Calculated properties

formula & case & functional & remark & shortest hydrogen–hafnium distance, from the molecule to the surface [Å] & net Bader charge of the adsorbed molecule [e] \\
\hline
amorphous HfO$_{2}$ surface with an OH density of 6.7 nm⁻² & bis(cyclopentadienyl)dihydridomolybdenum adsorbed, 1.19 nm² cell & r2SCAN+rVV10 & one patch of a glass that a learned potential made & 2.48 & 0.03 \\